PBEsol gives Pt3Ni2 [C2/m, no. 12] a lowest optical phonon at the zone centre (negative if imaginary) of 109.5 cm⁻¹.
HSE06+BSE gives YNbO4 [I41/amd] (+4.5% shear strain between [100] and [001]) a binding energy of the lowest direct exciton of 0.825 eV, an energy of the lowest bright exciton of 5.024 eV and a refractive index at 589 nm with excitons of 2.054.